DFT results

Task: estimate the transition-state theory on optB88-vdW//r2SCAN+rVV10 result for H2 adsorbed on non-crystalline Al<sub>2</sub>O<sub>3</sub> with 7.2 OH nm⁻², on which O-H* + WCl<sub>5</sub> → O-WCl<sub>4</sub>* + HCl has taken place (1.11 nm² surface unit cell, gas-phase pressure of 10 Pa) (remark: not checked against measurements; one patch of a glass that a learned potential made; the precursor's own reaction is doubtful; the slab has a lower form).
Answer: log10 of the equilibrium site occupancy (fraction of sites) by the intact molecule at 250 °C, neglecting reactions -10.3

Q: What does transition-state theory on optB88-vdW//r2SCAN+rVV10 give for MoO2Cl2 adsorbed on a full inhibitor layer of 1-hexyne (bound by BuCCH → C6H9* + ½ H2; 5.6 per nm²) on bare TiN(100) (1.78 nm² cell, gas at 10 Pa) (remark: not checked against measurements; with estimated vibrations)?
A: The log10 of the equilibrium site occupancy (fraction of sites) by the intact molecule at 400 °C, neglecting reactions is -8.8.

Task: estimate the transition-state theory on rev-vdW-DF2//r2SCAN+rVV10 result for tetrakis(dimethylamido)hafnium adsorbed on a full inhibitor layer of butanoic acid (bound by nPrCOOH + NH2* → C4H7O2* + NH3; 4.3 per nm²), less one molecule per cell, on amorphous Si<sub>3</sub>N<sub>4</sub> with surface densities of 4.3 NH<sub>2</sub> and 4.3 NH per nm² (1.16 nm² surface unit cell, gas-phase pressure of 10 Pa) (remark: not checked against measurements; one patch of a glass that a learned potential made; the slab has a lower form; with estimated vibrations).
Answer: log10 of the equilibrium site occupancy (fraction of sites) by the intact molecule at 250 °C, neglecting reactions -9.7

Task: estimate the transition-state theory on optB88-vdW//r2SCAN+rVV10 result for HfI4 adsorbed on a full inhibitor layer of acetylacetone (enol) (bound by Hacac + OH* → C5H7O2* + H2O; 3.3 per nm²) on amorphous HfO<sub>2</sub> with 6.7 OH/nm² (1.19 nm² surface unit cell, gas-phase pressure of 10 Pa) (remark: not checked against measurements; one patch of a glass that a learned potential made; the adsorbed precursor has a lower state, perhaps behind a barrier; with estimated vibrations).
Answer: log10 of the equilibrium site occupancy (fraction of sites) by the intact molecule at 250 °C, neglecting reactions -7.8

Task: estimate the transition-state theory on HSE06-D3(BJ)//r2SCAN+rVV10 result for tetrakis(dimethylamido)hafnium adsorbed on a full inhibitor layer of (dimethylamino)trimethylsilane (bound by SiMe3(NMe2) + H* → SiC3H9* + C2H7N; 2.7 per nm²) on amorphous MoO<sub>3</sub>, OH coverage 4.1 nm⁻² (native MoOx model) (1.46 nm² surface unit cell, gas-phase pressure of 10 Pa) (remark: not checked against measurements; one patch of a glass that a learned potential made; with estimated vibrations).
Answer: log10 of the equilibrium site occupancy (fraction of sites) by the intact molecule at 250 °C, neglecting reactions -7.7

Q: What does transition-state theory on rev-vdW-DF2//r2SCAN+rVV10 give for HfCl4 adsorbed on a full inhibitor layer of HCOOH (bound by HCOOH → CHO2* + ½ H2; 7.4 per nm²), less one molecule per cell, on clean W(110) (1.48 nm² surface unit cell, gas-phase pressure of 10 Pa) (remark: not checked against measurements; with estimated vibrations)?
A: The log10 of the equilibrium site occupancy (fraction of sites) by the intact molecule at 250 °C, neglecting reactions is -0.2.

Task: estimate the transition-state theory on rev-vdW-DF2//r2SCAN+rVV10 result for benzotriazole adsorbed on clean Cu(111) (0.88 nm² surface unit cell, gas-phase pressure of 10 Pa) (remark: this method missed its lab check on desorption).
Answer: log10 of the equilibrium site occupancy (fraction of sites) by the intact molecule at 250 °C, neglecting reactions -6.4

Task: estimate the transition-state theory on rev-vdW-DF2//r2SCAN+rVV10 result for HfCl4 adsorbed on a full inhibitor layer of ethanol (bound by EtOH → C2H5O* + ½ H2; 5.7 per nm²), less one molecule per cell, on bare Ru(0001) (1.57 nm² cell, gas at 10 Pa) (remark: not checked against measurements; the inhibitors move aside, over an unknown barrier; with estimated vibrations).
Answer: log10 of the equilibrium site occupancy (fraction of sites) by the intact molecule at 250 °C, neglecting reactions 0.0

Task: estimate the transition-state theory on HSE06-D3(BJ)//r2SCAN+rVV10 result for tricarbonyl(2,3-dimethylbutadiene)ruthenium adsorbed on a full inhibitor layer of trimethoxy(propyl)silane (bound by Si(nPr)(OMe)3 + H* → SiC5H13O2* + CH4O; 2.8 per nm²) on amorphous SiO<sub>2</sub> with 4.1 OH/nm² (1.45 nm² surface unit cell, gas-phase pressure of 10 Pa) (remark: not checked against measurements; one patch of a glass that a learned potential made; the slab has a lower form; with estimated vibrations).
Answer: log10 of the equilibrium site occupancy (fraction of sites) by the intact molecule at 250 °C, neglecting reactions -9.5

Task: estimate the transition-state theory on r2SCAN+rVV10 result for MoCl5 adsorbed on a full inhibitor layer of bis(dimethylamino)dimethylsilane (bound by SiMe2(NMe2)2 + H* → SiC4H12N* + C2H7N; 2.0 per nm²), less one molecule per cell, on amorphous TiO<sub>2</sub> with 4.1 OH/nm² (1.46 nm² surface unit cell, gas-phase pressure of 10 Pa) (remark: not checked against measurements; one patch of a glass that a learned potential made; with estimated vibrations).
Answer: log10 of the equilibrium site occupancy (fraction of sites) by the intact molecule at 400 °C, neglecting reactions -2.2

Q: What does transition-state theory on rev-vdW-DF2//r2SCAN+rVV10 give for MoCl5 adsorbed on a full inhibitor layer of ethanol (bound by EtOH → C2H5O* + ½ H2; 4.2 per nm²), less one molecule per cell, on bare Pt(111) (1.67 nm² cell, gas at 10 Pa) (remark: not checked against measurements; with estimated vibrations)?
A: The log10 of the equilibrium site occupancy (fraction of sites) by the intact molecule at 400 °C, neglecting reactions is -5.5.

Task: estimate the transition-state theory on r2SCAN+rVV10 result for bis(cyclopentadienyl)dihydridomolybdenum adsorbed on a full inhibitor layer of acetylacetone (enol) (bound by Hacac → C5H7O2* + ½ H2; 3.3 per nm²), less one molecule per cell, on clean Mo(110) (1.54 nm² surface unit cell, gas-phase pressure of 10 Pa) (remark: not checked against measurements; with estimated vibrations).
Answer: log10 of the equilibrium site occupancy (fraction of sites) by the intact molecule at 250 °C, neglecting reactions -6.0